First-principles data

Crystal	Symmetry	Case	Method	Remark	Result
ordered Nb3Al0.5Ga0.5	Pm-3, #200	neutral Nb-on-Ga antisite defect, 32-atom supercell, elemental reference states	PET-MAD-S 1.6 (machine-learned potential)	-	E_form 1.18 eV
MgPd6Ag5	C2/m	neutral Pd vacancy (next to 7 Ag, 1 Mg and 4 Pd), 36-atom cell, from the pure elements	DFT-HSE06	doubtful: it includes the strain energy of another functional's geometry	E_form 1.14 eV
Ir6Co2Rh	Immm, #71	-	MACE-MPA-0 (machine-learned potential)	-	vt (polycrystal) 3.207 km/s; Debye characteristic temperature from elastic data 443.5 K
Al3GaP2As2	Cmm2, #35	Sn at the Ga position, 1/4 substitution	DFT-PBEsol	-	substitution energy 1.43 eV
Mn3TaTi2(110) slab	P4/mmm, #123	d_slab = 8.4 Å	WC	doubtful	net spin moment 0.55 μB per atom
rhombohedral Bi	R-3m	Co substituting for Bi, 1 in 32	DFT-r2SCAN	-	unit cell dimension a 4.473 Å; unit cell dimension c 12.24 Å; average distance from the dopant site to its 6 nearest neighbors 2.849 Å; relative change in volume per atom -3.895 %
HfYGe	P4/nmm, #129	Sc at the Hf position, 1/8 substitution	SevenNet-0 (machine-learned potential)	-	substitution energy -0.19 eV
Ag3La5(110) slab	P4/mmm, #123	d_slab = 13.3 Å	DFT-r2SCAN	-	mean nearest-neighbour distance 3.178 Å; distance between the top and bottom atomic planes of the slab 10.96 Å; minimum distance between any two atoms 3.070 Å
Pd4Sc2LaMg(11-20) slab	R-3m, #166	d_slab = 6.8 Å	DFT-HSE06	-	average DOS within approximately ±0.2 eV of the Fermi level 0.467 states/eV per atom
NiFe5B6	Amm2, #38	P at the B position (site 1 of 4), 1/18 substitution	DFT-PBEsol	-	average DOS within approximately ±0.4 eV of the Fermi level 0.677 states/eV per atom; spin polarization P close to the Fermi level -25.75 %; total magnetic moment per cell 8.96 μB; maximum atom-resolved spin moment 0.757 μB
TaSc2LiO6	R3, #146	neutral vacancy on the Sc sublattice (site 2 of 2), supercell size: 70 atoms	MGGAC	-	total magnetic moment per cell 3.012 μB; maximum atom-resolved spin moment 0.714 μB
RuLaGe3	I4mm, #107	neutral vacancy on the La sublattice, supercell size: 25 atoms	DFT-PBEsol	-	average DOS within approximately ±0.4 eV of the Fermi level 0.486 states/eV per atom
IrMnCrSi	F-43m, #216	-	SevenNet-0 (machine-learned potential)	-	average volume per atom 12.8 Å³/atom
Nb5TaAs3P3	Imm2, #44	neutral P-on-As antisite defect (site 3 of 3), 48-atom supercell, elemental reference states	PET-MAD-S 1.6 (machine-learned potential)	-	E_form -0.63 eV
Nb4BSi	P4/mcc, #124	W at the Nb position, 1/16 substitution	optB88-vdW	doubtful: it includes the strain energy of another functional's geometry	substitution energy 0.40 eV
ordered CdS0.75Te0.25	Pm, #6	neutral S-on-Te antisite defect, supercell size: 32 atoms	DFT-r2SCAN	-	average outward movement of the atoms coordinating the defect site -0.224 Å; maximum displacement of a host atom from its unrelaxed position 0.236 Å